First-principles data

Within r²SCAN+rVV10, As<sub>3</sub>In<sub>5</sub>S<sub>3</sub> (Pmm2, No. 25) is found to have a bulk modulus of 37 GPa.
Ge<sub>4</sub>Li<sub>4</sub>Pr<sub>3</sub> (Immm, No. 71) was studied in DFT (r2SCAN), where its bulk modulus equals 60 GPa.
Within r²SCAN+rVV10, In3AlO6 (R-3) is found to have a bulk modulus of 186 GPa.
Cu<sub>16</sub>Hg<sub>7</sub>RuS<sub>8</sub>Si<sub>8</sub>Te<sub>24</sub> (Cm, No. 8) was studied in r²SCAN+rVV10, where its bulk modulus equals 61 GPa.